* LaPdSi [P63/mmc]: N12 elastic tensor component C33 117.5 GPa, elastic tensor component C44 39.37 GPa, isotropic Poisson ratio (VRH) 0.342, vL (polycrystal) 4.622 km s⁻¹, speed of sound (shear waves, polycrystal) 2.265 km s⁻¹, θD from elastic constants 272.6 K
* Hf2NbSe6 [R-3]: rVV10 elastic tensor component C33 48.89 GPa, elastic tensor component C44 13.07 GPa, isotropic Poisson ratio (VRH) 0.234
* ordered W0.5Mo0.5Si2 [P4/nmm]: PBEsol elastic tensor component C33 541.6 GPa, elastic tensor component C44 208.7 GPa, isotropic Poisson ratio (VRH) 0.167, vL (polycrystal) 7.708 km s⁻¹, speed of sound (shear waves, polycrystal) 4.872 km s⁻¹, θD from elastic constants 673.4 K
* MgWCl6 [R-3]: r2SCAN elastic tensor component C33 72.00 GPa, elastic tensor component C44 26.34 GPa, isotropic Poisson ratio (VRH) 0.215, vL (polycrystal) 3.981 km s⁻¹, speed of sound (shear waves, polycrystal) 2.398 km s⁻¹, θD from elastic constants 279.2 K